First-principles data

ordered GeS₀.₅Se₀.₅, two-dimensional structure, +2% biaxial strain in its plane by WC => electron affinity χ 3.51 eV
HfSSe, two-dimensional structure by DFT-PBE => electron affinity χ 4.96 eV
In₃Se₂S, two-dimensional structure, +1.5% biaxial strain in its plane by PBEsol+D3(BJ) (remark: doubtful) => electron affinity χ 4.64 eV
CdSc₂Se₄, two-dimensional structure by DFT-PBEsol => electron affinity χ 4.18 eV